DFT results

Calculations on KAl3SnP4 (R3m) with r²SCAN+rVV10 yield a ρ of 2.91 g/cm3, an energy above the lowest-energy combination of other phases of 34 meV/atom and a cohesive energy of 3.92 eV per atom.
Calculations on the scandium nitride Sc₈N₇ (#212) with r2SCAN yield an E_f of -2.06 eV per atom.
With r2SCAN, we obtain for K3Tc4O12 (Im-3m) (spin-orbit: if heavy) a r2SCAN square-wire resistivity ρ (w = 8 nm, T = 300 K, any SOC correction included) of 12.5 μΩ·cm.
With r2SCAN, we obtain for GaSi2 (R-3m) a magnetization M of 0.00 μB per atom.
With r²SCAN+DMFT at 600 K with no U on the anions and a fixed double counting, paramagnetic, from the conductivity under 0.5 eV, we obtain for CsCo4As4 (Cmmm) (double counting: fixed, bands: r2scan, kelvin: 600, wavelength: 5000) a DMFT plasma frequency from the optical conductivity below 0.5 eV of 2.50 eV.
Calculations on the mercury cadmium telluride HgCdTe₂ (#216) with r²SCAN with spin-orbit coupling yield an E_inv (r2SCAN, negative for inverted bands) of -0.04 eV.
Calculations on alpha-MnTe (P63/mmc) with Boltzmann equation in r²SCAN+rVV10 yield a proportion of κ_L due to wave-like phonon tunnelling at 300 K (Boltzmann equation, r2SCAN) of 8.00 % and an average phonon linewidth-to-frequency ratio at 300 K from the Boltzmann transport equation with r2SCAN of 4.10 %.
Calculations on Ti₂V₂W₂MoZn (#99) with LDA yield a ρ of 10.49 g/cm3, an energy above the lowest-energy combination of other phases of 47 meV/atom and a N(E_F) of 1.08 per eV per atom.